Calculated properties

compound	case	method	remark	quadrupole coupling C_Q of ¹⁷O [MHz]
InGaZnO4 quenched into the amorphous state at 270 K ps⁻¹	O atom (bonded to 1 In and 2 Ga at 1.87 to 2.13 Å), defect-free, quenched sample 1	LAK on r²SCAN geometries	such values missed their lab check; a learned potential made the glass	5.54